Calculated properties

## surface-hydroxylated m-ZrO2(-111) (4.5 OH_br/nm²), surface O atom (bonded to H and Zr, and to Si of the adsorbate; donating an H bond to Cl; 0.9 Å above the adsorbate-free surface's top heavy atom) beside intact adsorbed Si2Cl6, surface coverage 0.75 nm⁻²
r2SCAN on r2SCAN+rVV10 geometries results
remark: partly dissociated, with a bond stretched by over 18%; a bond of the surface opens
ground-state Bader charge of O: -1.44 e
net Bader charge of the core-ionized oxygen atom, core-hole charge included: -0.91 e

## hydroxylated (0001) surface of wurtzite ZnO with 5.6 bridging OH groups per nm², surface O atom (bonded to Zn, and to Si of the adsorbate; 0.1 Å above the adsorbate-free surface's top heavy atom) beside the adsorbed product of the step O-H* + SiH(NMe2)3 → O-SiH(NMe2)2* + HNMe2, surface coverage 0.92 nm⁻²
r2SCAN on r2SCAN+rVV10 geometries results
remark: the slab has an unscreened polarization field; the product may have lower forms
ground-state Bader charge of O: -1.51 e
net Bader charge of the core-ionized oxygen atom, core-hole charge included: -0.90 e

## hexagonal La2O3 (P-3m1), Ge on La's site next to a vacancy of La, charge -2
r²SCAN results
O Bader charge (mean of 2 atoms, 3.6 Å from defect centre): -1.41 e
O Bader charge (mean of 2 atoms, 4.3 Å from defect centre): -1.40 e
atoms-in-molecules (AIM) charge of one oxygen atom 4.6 Å from the defect's center: -1.42 e
atoms-in-molecules (AIM) charge of one oxygen atom 4.9 Å from the defect's center: -1.37 e
atoms-in-molecules (AIM) charge of one oxygen atom 5.2 Å from the defect's center: -1.41 e
atoms-in-molecules (AIM) charge of one lanthanum atom 5.9 Å from the defect's center: 2.07 e

## clean α-Al2O3(1-102) slab, O atom (bonded to H and C, and to Al of the surface; donating 2 H bonds to O) of intact adsorbed acetylacetone (enol), surface coverage 0.82 nm⁻²
r2SCAN on r2SCAN+rVV10 geometries results
remark: at best metastable, as a reacted form is lower
ground-state Bader charge of O: -1.31 e
net Bader charge of the core-ionized oxygen atom, core-hole charge included: -0.81 e
increase in the adsorbate's Bader electron population with the core hole (an overestimate of the charge transfer): 0.18

## adsorbate-free β-Si3N4(0001), O atom (in C12H9Co2O6; bonded to C; one of 3 alike) of reacted dicobalt hexacarbonyl tert-butylacetylene (split into C12H9Co2O6 (on N and Si) and H (on N)), surface coverage 0.67 nm⁻²
r2SCAN on r2SCAN+rVV10 geometries results
remark: the surface is metastable, as it has a lower form; other products may be lower
ground-state Bader charge of O: -1.15 e
range of initial-state O 1s core-level shifts among like atoms (max − min): 0.19 eV

## hafnium zirconate (#7), La replacing Hf paired with Al replacing Zr (LaHf–AlZr), polar orthorhombic phase, Hf and Zr in alternate (001) planes, charge -2, atom: O with 1 Al at 1.81 Å, 1 Zr at 2.06 Å and 1 La at 2.41 Å, 1.8 Å from the defect
r²SCAN results
ground-state Bader charge of O: -1.44 e
shift in the QTAIM atomic charge of O from its value in the defect-free crystal: -0.12 e

## clean Si0.5Ge0.5(100)-p(2×2) with buckled dimers, O atom (bonded to O, and to Ge of the surface) of intact adsorbed O2, surface coverage 0.82 nm⁻²
r2SCAN on r2SCAN+rVV10 geometries results
remark: one random arrangement of the alloy; at best metastable, as a reacted form is lower
ground-state Bader charge of O: -0.56 e

## nickel monosilicide (#62), V_Ni–O complex, O adjacent to 3 Si
r²SCAN results
partial charge on oxygen from Bader analysis: -1.74 e
O Bader volume: 11.0 Å3

## magnesia (#225), Mg monovacancy paired with Ti replacing Mg (VMg–TiMg), charge state 0
r²SCAN results
O Bader charge (mean of 2 atoms, 1.5 Å from defect centre): -1.42 e
O Bader charge (mean of 2 atoms, 2.5 Å from defect centre): -1.54 e
O Bader charge (mean of 2 atoms, 2.6 Å from defect centre): -1.64 e
O Bader charge (mean of 2 atoms, 3.3 Å from defect centre): -1.58 e
O Bader charge (mean of 2 atoms, 3.4 Å from defect centre): -1.64 e
Mg Bader charge (mean of 4 atoms, 3.8 Å from defect centre): 1.67 e

## surface-hydroxylated m-HfO2(001) (7.6 OH_br/nm²), surface O atom (bonded to Hf, and to Hf of the adsorbate; 0.7 Å above the adsorbate-free surface's top heavy atom) beside the adsorbed product of the step O-H* + (O)2Hf(NMe2)2* → (O)3Hf(NMe2)* + HNMe2 (earlier: Hf(NMe2)4 binds at O-H and loses NMe2 as HNMe2, then the grafted group loses NMe2 as HNMe2 to another O-H), surface coverage 0.95 nm⁻²
r2SCAN on r2SCAN+rVV10 geometries results
remark: the product may have lower forms
ground-state Bader charge of O: -1.24 e
net Bader charge of the core-ionized oxygen atom, core-hole charge included: -0.74 e

## α-cristobalite SiO2(101) with 4.9 single silanols per nm², O atom (in GeH3O3; bonded to 2 O) of the adsorbed product of the step O-GeH3* + O3 → O-GeH2(OOOH)* (earlier: Ge2H6 binds at O-H and loses GeH3 as GeH4; GeH3 = germyl), coverage 0.61 per nm²
r2SCAN on r2SCAN+rVV10 geometries results
remark: the product may have lower forms; less sure, as electrons probably drifted into a level that the hole pulls down
net Bader charge of the core-ionized oxygen atom, core-hole charge included: 0.05 e
increase in the adsorbate's Bader electron population with the core hole (an overestimate of the charge transfer): 0.12

## TiN(001)/monoclinic HfO2(010)/TiN(001) capacitor with excess oxygen (7.5 atoms/nm²), O atom (bonded to 1 H at 1.01 Å, 1 Ti at 2.05 Å and 2 Hf at 2.33 to 2.34 Å; bonded to the added H; 2.2 Å into the monoclinic HfO2(010) from the electrode's outer plane) at H on O's site (2.0 Å into the monoclinic HfO2(010) from the electrode's outer plane) in a stack
r²SCAN results
remark: one small model of the interface; includes a wider rearrangement of the stack; atoms move off their sites
ground-state Bader charge of O: -1.31 e
screening charge (electrons gained) on the core-hole atom in bands within roughly 1 eV of EF: 0.00

## amorphous Al2O3 between Mo(110) electrodes with 6.2 more O per nm², O atom (bonded to 3 Al at 1.73 to 1.90 Å; bonded to the added Al; 2.8 Å into the amorphous Al2O3 from the electrode's outer plane) at Al on Mo's site (1.0 Å outside the electrode's outer plane) in a stack
r²SCAN results
remark: one small model of the interface; the stack has a lower, rebuilt form
ground-state Bader charge of O: -1.73 e
screening charge (electrons gained) on the core-hole atom in bands within roughly 1 eV of EF: -0.01

## TiO2(001) (anatase, hydroxylated, terminal OH at 4.7 nm⁻²), surface O atom (bonded to H and Ti, and to Ga of the adsorbate; donating an H bond to O; 0.1 Å below the adsorbate-free surface's top heavy atom) beside the adsorbed product of the step O-H* + GaMe3 → O-GaMe2* + CH4, surface coverage 0.78 nm⁻²
r2SCAN on r2SCAN+rVV10 geometries results
remark: the real surface's full reconstruction is left out; the product may have lower forms
ground-state Bader charge of O: -1.28 e
net Bader charge of the core-ionized oxygen atom, core-hole charge included: -0.81 e

## cubic cerium(IV) oxide, O monovacancy paired with Sc replacing Ce (VO–ScCe), charge +1, atom: O with 1 Sc at 2.25 Å and 3 Ce at 2.26 to 2.50 Å, 2.3 Å from the defect
r²SCAN results
ground-state Bader charge of O: -1.25 e
shift in the QTAIM atomic charge of O from its value in the defect-free crystal: -0.06 e

## tetragonal germanium oxide, Ir replacing Ge (IrGe), charge -1, atom: O with 2 Ge at 1.84 to 1.85 Å and 1 Ir at 2.01 Å, 2.0 Å from the defect
r²SCAN results
ground-state Bader charge of O: -1.21 e
shift in the QTAIM atomic charge of O from its value in the defect-free crystal: 0.08 e

## excess oxygen atom in a-Ti47N33O20, one structural model, bottleneck (highest saddle) of the easiest percolating pathway, distances to Ti: 1.79, 2.11, 2.13 Å
r²SCAN results
remark: a learned potential made the glass
O net atomic charge (Bader partitioning): -1.19 e
O partial volume (approx.): 10.9 Å3
maximum host-atom displacement (N atom): 1.06 Å

## pristine GaN(10-10), O atom (bonded to C, and to Ga of the surface) of intact adsorbed acetylacetone (enol), surface coverage 1.01 nm⁻²
r2SCAN on r2SCAN+rVV10 geometries results
remark: at best metastable, as a reacted form is lower
ground-state Bader charge of O: -1.24 e
net Bader charge of the core-ionized oxygen atom, core-hole charge included: -0.73 e
increase in the adsorbate's Bader electron population with the core hole (an overestimate of the charge transfer): 0.29

## rhombohedral lanthanum aluminum oxide (#167), Si replacing Al paired with Mg replacing Al (SiAl–MgAl), charge state 0
r²SCAN results
atoms-in-molecules (AIM) charge of one oxygen atom 0.2 Å from the defect's center: -1.54 e
atoms-in-molecules (AIM) charge of one oxygen atom 2.5 Å from the defect's center: -1.56 e
atoms-in-molecules (AIM) charge of one oxygen atom 2.6 Å from the defect's center: -1.56 e
O Bader charge (mean of 4 atoms, 2.7 Å from defect centre): -1.54 e
La Bader charge (mean of 2 atoms, 2.7 Å from defect centre): 2.15 e
O Bader charge (mean of 2 atoms, 2.8 Å from defect centre): -1.51 e

## amorphous Ta2O5 with 4.7 OH per nm², surface O atom (bonded to 2 Ta, and to Zr of the adsorbate; 2.6 Å below the adsorbate-free surface's top heavy atom) beside the adsorbed product of the step O-Zr(NMe2)3* + H2O → O-Zr(NMe2)2(OH)* + HNMe2 (earlier: Zr(NMe2)4 binds at O-H and loses NMe2 as HNMe2), coverage 0.79 per nm²
r2SCAN on r2SCAN+rVV10 geometries results
remark: one small patch, and a learned potential made the glass; the surface is metastable, as it has a lower form; one NMe2 had taken a further hydrogen beforehand, which the equation doesn't show; the product may have lower forms
ground-state Bader charge of O: -1.22 e
net Bader charge of the core-ionized oxygen atom, core-hole charge included: -0.74 e

## Rh(111) (clean surface), O atom (bonded to H and C, and to Rh of the surface) of intact adsorbed tBuOH, surface coverage 1.01 nm⁻²
r2SCAN on r2SCAN+rVV10 geometries results
ground-state Bader charge of O: -1.16 e
net Bader charge of the core-ionized oxygen atom, core-hole charge included: -0.80 e
increase in the adsorbate's Bader electron population with the core hole (an overestimate of the charge transfer): 0.42

## tetragonal strontium titanium oxide, Pt replacing Ti (PtTi), charge 0, atom: O with 1 Ti at 1.94 Å, 1 Pt at 1.99 Å and 4 Sr at 2.66 to 2.89 Å, 2.0 Å from the defect
r²SCAN results
ground-state Bader charge of O: -1.18 e
shift in the QTAIM atomic charge of O from its value in the defect-free crystal: 0.13 e

## β-gallia, Ti replacing Ga paired with Be replacing Ga (TiGa–BeGa), charge state 0, at two Ga sites coordinated by 4 O at 1.84–1.87 Å and 6 O at 1.94–2.08 Å, respectively
r²SCAN results
atoms-in-molecules (AIM) charge of one oxygen atom 0.9 Å from the defect's center: -1.24 e
atoms-in-molecules (AIM) charge of one oxygen atom 2.0 Å from the defect's center: -1.41 e
O Bader charge (mean of 2 atoms, 2.4 Å from defect centre): -1.25 e
atoms-in-molecules (AIM) charge of one gallium atom 2.6 Å from the defect's center: 1.91 e
atoms-in-molecules (AIM) charge of one gallium atom 2.8 Å from the defect's center: 1.99 e
atoms-in-molecules (AIM) charge of one oxygen atom 2.8 Å from the defect's center: -1.41 e

## TiN(111), with a full layer of NH in the places of the next N, O atom (bonded to O, and to Ti of the surface; one of 2 alike) of intact adsorbed O2, coverage 1.08 per nm²
r2SCAN on r2SCAN+rVV10 geometries results
remark: an idealized termination; a bond of the surface opens
ground-state Bader charge of O: -0.57 e
net Bader charge of the core-ionized oxygen atom, core-hole charge included: -0.39 e
increase in the adsorbate's Bader electron population with the core hole (an overestimate of the charge transfer): 0.72

## zinc-blende aluminium arsenide (#216), O replacing As paired with C replacing As (OAs–CAs), charge 0, atom: O with 3 Al at 1.92 to 1.93 Å, part of the defect
r²SCAN results
ground-state Bader charge of O: -1.73 e

## non-crystalline InGaZnO4 carrying 6.9 OH per nm² of surface, surface O atom (bonded to Ga and In, and to Hf of the adsorbate; 0.4 Å below the adsorbate-free surface's top heavy atom) beside the adsorbed product of the step O-H* + O-Hf(NEtMe)3* → (O)2Hf(NEtMe)2* + HNEtMe (earlier: Hf(NEtMe)4 binds at O-H and loses NEtMe as HNEtMe), surface coverage 0.86 nm⁻²
r2SCAN on r2SCAN+rVV10 geometries results
remark: one small patch, and a learned potential made the glass; the surface is metastable, as it has a lower form; the product may have lower forms
ground-state Bader charge of O: -1.28 e
net Bader charge of the core-ionized oxygen atom, core-hole charge included: -0.78 e